Relaxed structures from a DFT study of Al on Si's site next to a vacancy of C in SiC (F-43m); 3C polytype

They can include metastable forms, forms that only their symmetry keeps from distorting, and reference structures, such as a clean host or a free molecule. Many lattices were held, and may come from another functional. Learned potentials proposed many of the starting structures, and made any amorphous part.

A supercell with the defect (1 Al, 107 C and 107 Si atoms, net moment 1 μB), relaxed in HSE06:
215
Lattice="0 13.0701 0 -13.0701 0 0 0 0 13.0701" pbc="T T T"
Si -4.353 0.001 0.002
Si -4.357 4.358 -0.001
Si -2.174 6.532 0.001
Si -8.712 8.713 -0.001
Si -4.355 8.715 0.002
Si 0.001 8.717 0.002
Si -6.537 10.896 0.001
Si -2.166 10.904 0.016
C -7.628 1.091 1.086
C -3.264 1.088 1.093
C -1.046 3.22 1.09
C -9.809 3.26 1.078
C -5.446 3.267 1.09
C -11.979 5.441 1.087
C -7.626 5.444 1.086
C -3.255 5.433 1.091
C -9.803 7.624 1.09
C -5.446 7.624 1.09
C -1.088 7.623 1.09
C -11.982 9.806 1.093
C -7.637 9.815 1.09
C -3.269 9.801 1.092
C -9.85 12.025 1.09
C -5.447 11.982 1.09
C -1.111 11.959 1.152
Si -10.945 0.01 2.247
Si -6.536 0.002 2.175
Si -8.718 2.179 2.168
Si -4.356 2.174 2.176
Si -2.162 4.337 2.184
Si -10.891 4.351 2.168
Si -6.537 4.355 2.175
Si -13.068 6.534 2.176
Si -8.715 6.533 2.175
Si -4.353 6.53 2.179
Si -10.896 8.714 2.176
Si -6.54 8.717 2.179
Si -2.18 8.711 2.181
Si -8.733 10.909 2.183
Si -4.359 10.89 2.181
Si -0.018 10.88 2.189
Si -2.19 13.052 2.19
Si -13.064 2.125 2.25
C -9.816 1.103 3.266
C -5.448 1.089 3.267
C -1.113 1.068 3.299
C -11.968 3.254 3.267
C -7.631 3.265 3.262
C -3.264 3.262 3.268
C -9.805 5.439 3.262
C -5.447 5.443 3.265
C -1.085 5.439 3.265
C -11.981 7.622 3.267
C -7.627 7.623 3.265
C -3.269 7.62 3.268
C -9.808 9.806 3.267
C -5.45 9.801 3.268
C -1.093 9.788 3.283
C -12.002 11.96 3.296
C -7.631 11.986 3.265
C -3.282 11.976 3.283
Si -10.89 2.18 4.374
Si -6.538 2.179 4.352
Si -2.191 2.177 4.371
Si -8.715 4.355 4.354
Si -4.357 4.356 4.353
Si -0.004 4.353 4.357
Si -10.891 6.532 4.352
Si -6.535 6.535 4.354
Si -2.179 6.532 4.356
Si -8.714 8.713 4.353
Si -4.359 8.711 4.357
Si -0.002 8.706 4.361
Si -10.893 10.881 4.369
Si -6.538 10.891 4.355
Si -2.185 10.885 4.362
Si -8.717 13.067 4.357
Si -4.364 13.067 4.361
Si -0.014 13.057 4.382
C -7.629 1.091 5.441
C -9.8 3.27 5.45
C -5.447 3.267 5.441
C -1.09 3.265 5.447
C -11.979 5.441 5.442
C -7.625 5.445 5.441
C -3.269 5.444 5.443
C -9.803 7.623 5.441
C -5.447 7.623 5.444
C -1.091 7.619 5.447
C -7.626 9.801 5.443
C -3.272 9.798 5.45
C -9.805 11.98 5.446
C -5.451 11.979 5.447
C -11.983 1.087 5.451
C -3.274 1.086 5.454
C -11.984 9.796 5.453
C -1.098 11.971 5.46
Si -6.536 -0.001 6.532
Si -8.712 2.18 6.537
Si -4.36 2.18 6.535
Si -0.002 2.178 6.54
Si -10.89 4.358 6.537
Si -6.533 4.359 6.531
Si -2.18 4.359 6.535
Si -8.711 6.537 6.531
Si -4.357 6.536 6.534
Si -0.001 6.534 6.533
Si -10.89 8.71 6.535
Si -6.534 8.713 6.534
Si -2.18 8.711 6.538
Si -8.711 10.89 6.535
Si -4.359 10.89 6.538
Si -0.002 10.886 6.543
Si -10.892 13.068 6.54
Si -2.184 13.068 6.544
C -9.8 1.09 7.622
C -5.447 1.09 7.619
C -1.091 1.089 7.626
C -11.98 3.27 7.623
C -7.62 3.27 7.621
C -3.27 3.27 7.62
C -9.8 5.45 7.621
C -5.445 5.447 7.622
C -1.09 5.45 7.619
C -11.98 7.623 7.619
C -7.623 7.625 7.622
C -3.268 7.624 7.625
C -9.8 9.8 7.62
C -5.446 9.801 7.625
C -1.091 9.799 7.629
C -11.98 11.979 7.626
C -7.62 11.98 7.619
C -3.271 11.978 7.629
Si -13.069 0.001 8.716
Si -8.705 -0.001 8.706
Si -4.359 0.001 8.715
Si -10.89 2.18 8.711
Si -6.528 2.182 8.708
Si -2.181 2.183 8.712
Si -8.707 4.362 8.706
Si -4.355 4.36 8.713
Si -0.001 4.365 8.706
Si -10.888 6.542 8.708
Si -6.532 6.538 8.712
Si -2.178 6.537 8.715
Si -13.069 8.711 8.715
Si -8.71 8.715 8.712
Si -4.354 8.715 8.716
Si -10.887 10.889 8.711
Si -6.533 10.892 8.715
Si -2.176 10.893 8.721
C -11.977 1.093 9.799
C -7.612 1.091 9.79
C -3.272 1.092 9.798
C -9.795 3.274 9.791
C -5.443 3.271 9.801
C -1.09 3.283 9.784
C -7.621 5.449 9.8
C -3.267 5.449 9.803
C -11.979 5.457 9.791
C -9.799 7.627 9.801
C -5.444 7.626 9.803
C -1.089 7.624 9.807
C -11.978 9.798 9.798
C -7.621 9.803 9.802
C -3.266 9.804 9.808
C -9.787 11.979 9.784
C -5.445 11.981 9.806
C -1.086 11.984 9.807
Si -6.534 0.002 10.892
Si -2.169 0.015 10.896
Si -8.696 2.187 10.869
Si -4.354 2.181 10.892
Si -0.01 2.191 10.874
Si -10.882 4.372 10.87
Si -6.53 4.361 10.889
Si -2.178 4.357 10.89
Si -13.068 6.535 10.893
Si -8.709 6.54 10.889
Si -4.354 6.538 10.893
Si -10.889 8.716 10.892
Si -6.532 8.716 10.893
Si -2.173 8.719 10.898
Si -13.055 10.901 10.897
Si -8.713 10.891 10.89
Si -4.351 10.897 10.898
Si -10.879 13.059 10.874
C -9.773 1.087 11.938
C -1.115 1.156 11.943
C -11.981 3.294 11.94
C -11.915 11.955 11.944
C -5.444 1.09 11.982
C -7.62 3.27 11.975
C -3.273 3.278 11.985
C -9.8 5.45 11.975
C -5.444 5.45 11.982
C -1.086 5.439 11.984
C -11.98 7.625 11.982
C -7.62 7.626 11.982
C -3.264 7.625 11.984
C -9.792 9.797 11.985
C -5.445 9.806 11.984
C -1.083 9.811 11.986
C -7.63 11.983 11.984
C -3.259 11.987 11.986
Si -10.86 2.206 12.974
Al -13.057 0.014 13.059
Si -8.72 0.011 13.064
Si -6.533 2.179 13.067
Si -2.179 2.175 13.059
Si -13.058 4.348 13.065
Si -8.712 4.358 13.058
Si -10.891 6.536 13.068
Si -6.534 6.536 13.069
Si -10.895 10.891 13.059
